Compound	Symmetry	System	Method	Remark	Aluminum-27 A-tensor principal value closest to zero [MHz]	Intermediate-magnitude principal value of the ²⁷Al hyperfine tensor [MHz]	Largest-magnitude principal component of A(²⁷Al) [MHz]
alpha-Al2O3	R-3c	vacancy–fluorine complex (V(Al)–F(O)), charge 0, spin 1, about C1 symmetry, nucleus: Al with 6 O at 1.82 to 1.98 Å, 1.93 Å from the atom with the most spin	HSE06	the isotropic part lacks core polarization	-11.0	-12.8	-13.1